With OFR2, we obtain for Co2NiSi3P6 (C2, No. 5) ((010) in-plane biaxial strain of +2.4%) a N(E) within ~0.4 eV of EF of 0.493 states/eV per atom, a strain energy Es of 8.372 meV per atom and an average in-plane stress (tensile positive) of 3.486 GPa.
With r²SCAN, we obtain for Cu6Si2N (Fm-3m, No. 225) a density of 7.061 g/cm³, a mean NN distance of 2.129 Å, an a of 7.517 Å and a mean radius of the first coordination shell around the copper site of 1.977 Å.
With SevenNet-0 (machine-learned potential), we obtain for YCoNiB2 (I-4m2, No. 119) an elastic stiffness c44 of 69.95 GPa, a polycrystalline Poisson's ratio ν (Hill average) of 0.281, a longitudinal wave velocity of the polycrystalline aggregate of 6.175 km s⁻¹, an isotropic aggregate VS of 3.411 km s⁻¹ and an elastic-constant Debye temperature TD of 494.8 K.
With r2SCAN+D3(BJ), we obtain for HfNCl (Pmmn) (remark: doubtful: two programs disagree under rev-vdW-DF2) a cell parameter along the c axis of 8.015 Å.